Simulation summary

HSE06 hybrid DFT run on Ti2SSeTe2 (R3m) finished: calculated minimum direct energy gap = 1.222 eV
B1WC run on chalcopyrite CuGaS2 (I-42d), -1.2% biaxial strain in the (110) plane finished: calculated minimum direct energy gap = 2.070 eV [experimental value: unstrained CuGaS2 (chalcopyrite, I-42d): band gap 2.48 eV (polycrystal, 300 K, direct, photoacoustic spectroscopy)]